Computed values

Compound & Theory & Remark & Adsorption energy (negative if bound) [eV] & Formation energy (against CH4(g) and H2(g)) [eV] \\
\hline
cyclo[C(CH$_{2}$CH$_{3}$)CH$_{2}$CH$_{2}$CH$_{2}$CH] surface species on ruthenium (0001) & r²SCAN+rVV10//rev-vdW-DF2 & the same calculation in rev-vdW-DF2 missed its lab check & -1.96 & 4.70 \\